Within PBEsol at r²SCAN's lattice, a F-for-O substitution next to a N-site vacancy (FO–VN) in sinoite (Si₂N₂O) (charge -1, C1 symmetry, atom: the defect's F, with 1 Si as neighbours) is found to have a single-atom (Einstein) wavenumber (stiffest axis, with all other atoms held) of 540 cm-1.
Within optB88-vdW//rev-vdW-DF2, the reaction Ni(CH2CHCH2)(Cp)* → Ni(CH2CHCH)(Cp)* + H* on Ni/Si-terminated NiSi(111) precovered with 3.5 CH3 per nm² (periodic surface cell of 1.16 square nanometres) (remark: the same calculation in rev-vdW-DF2 missed its lab check on clean surfaces' barriers; the layer rearranges into a higher form than its reference, and a lower one may exist; DFT didn't follow the whole path; it binds differently on the clean surface) is found to have an energy of the transition state less that on the clean surface, both relative to the gas of 0.25 eV.
a lone aluminum adatom at a B step on Al(111) whose edge has manganese in every second site was studied in transition-state theory on RPBE with PBEsol's prefactor (remark: the same calculation in r2SCAN+rVV10 missed its lab check on barriers; the added element's arrangement is assumed; only a scale, as the barrier is under 3 kT), where its rate per path of descending the step by exchange (25 °C) equals 1e+11 s⁻¹, its rate per path of descending the step by exchange (100 °C) equals 1.6e+11 s⁻¹, its rate per path of descending the step by exchange (250 °C) equals 2.6e+11 s⁻¹ and its rate per path of descending the step by exchange (400 °C) equals 3.5e+11 s⁻¹.
A Pt interstitial defect (Ptᵢ) in alpha-Al₂O₃ (space group R-3c) (q = +1, S = 1/2, approximately C1 symmetry) was studied in DD-PBE0 on HSE06 geometries, where its net spin on all the Al atoms equals -0.02 electrons, its net spin on all the O atoms equals 0.34 electrons and its net spin on all the Pt atoms equals 0.68 electrons.